hexagonal Os (space group P6$_3$/mmc, #194), O hopping between interstitial positions
functional: r²SCAN+rVV10 on rescaled r²SCAN geometries
remark: the same calculation in r2SCAN missed its lab check on diffusivities; reaching this path from the most stable site may cost more
diffusion barrier along [001] without ZPE correction: 1.57 eV
E$_m$ along [001] (incl. r2SCAN ZPE): 1.54 eV

Ti5Si3 (space group P63/mcm), O migration by the interstitial mechanism
functional: r²SCAN+rVV10 on rescaled r²SCAN geometries
remark: not checked against measurements
diffusion barrier along [001] without ZPE correction: 2.66 eV
E$_m$ along [001] (incl. r2SCAN ZPE): 2.66 eV

tetragonal intermetallic CuAl$_2$ (space group I4/mcm, #140), O hopping between interstitial positions
functional: PBEsol on rescaled r²SCAN geometries
remark: not checked against measurements
diffusion barrier along [001] without ZPE correction: 1.18 eV
E$_m$ along [001] (incl. r2SCAN ZPE): 1.16 eV